First-principles data

According to CHGNet 0.3.0+D3(BJ) (machine-learned potential), the (001) surface of GeSiO4 in P-421m (16.7 Å film) has a specific surface energy of 2.1 J m-2. According to GGA-PBE, Cd3Hg3SeS2Te3 in Cm has an atomic volume of 32 Å3/atom. According to DFT-LDA, a (11-20)-oriented surface of Al5As3PSb in R3m, No. 160 (4.0 Å slab) has a VBM depth below vacuum of 5.6 eV. According to PBE+D3, a nanosheet of SSe3Sn2 in Pm, No. 6 (1-layer) (remark: doubtful) has an EA of 5.6 eV. At the PBE+D3(BJ) level, a (11-20)-oriented surface of Cd3Hg2S3Se2 in R3m, No. 160 (4.3 Å slab) shows a VBM depth below vacuum of 5.6 eV. According to PBE+D3, In2SSe in R3m, No. 160 (remark: doubtful: it includes the strain energy of another functional's geometry) has a formation energy of -0.6 eV atom⁻¹. At the MACE-MPA-0 (machine-learned potential) level, V_O^{×} (site 1 of 4) in HfO4Zr in Pc, No. 7 (relative to the pure elements, supercell of 24 atoms) shows a defect formation energy of 6.0 eV. According to DFT-LDA, BaSrScTaO6 in F-43m has a VRH shear modulus G of 112.2 GPa, a Hill Young's modulus EH of 278.5 GPa, a highest zone-center phonon frequency of the computed cell of 866.3 cm⁻¹, a Poisson's ratio (Hill) of 0.241, a vL (polycrystal) of 6.884 km/s and a S-wave velocity of the polycrystalline material of 4.022 km/s. According to PET-OMat-S (machine-learned potential), Co2PtSi6 in Immm, No. 71 has an atomic volume of 14 Å3/atom. At the PBE+D3(BJ) level, a (11-20)-oriented surface of LiSbTe2 in R-3m, No. 166 (6.4 Å slab) (remark: doubtful: it includes the strain energy of another functional's geometry) shows a specific surface energy of 0.8 J m-2. At the GGA-PBEsol level, the (110) surface of SnS in Pnma (9.4 Å film) shows an EA of 4.4 eV. In experiments on SnS (Pnma), the electron affinity is 3.65 eV (single crystal, 300 K, XPS and IPES). At the PET-OMat-S+D3(BJ) (machine-learned potential) level, a (11-20)-oriented surface of As2Be2Ca in P-3m1, No. 164 (5.8 Å slab) shows a specific surface energy of 1.0 J m-2. At the HSE06@PBE level, Ru_Ta in ferroelectric LiO3Ta (substitution level 1/8) shows a calculated E_gap (HOMO-LUMO) of 2.551 eV, a net spin magnetization integrated over the cell of 3 Bohr magnetons and a highest spin moment of any atom of 1.891 Bohr magnetons. At the rSCAN level, CSi3Sn2 in Imm2, No. 44 shows a DOS within ~0.2 eV of EF of 0.114 states/eV per atom. According to r²SCAN, P_C in CSZr2 MAX phase (substitution level 1/8) has a lattice parameter a of 3.468 Å, a unit-cell edge length c of 12.22 Å, an average nearest-neighbor distance at the 6-coordinate dopant site of 2.493 Å and a volume change per atom of 2.524 %. According to r²SCAN, Al3Lu in P63/mmc, No. 194 has a crystallographic density Dx of 5.782 g/cc, a mean nearest-neighbour distance of 2.812 Å, a lattice parameter a of 6.108 Å, a unit-cell edge length c of 4.549 Å and a mean interatomic distance between lutetium and its 12 nearest neighbouring atoms of 3.023 Å.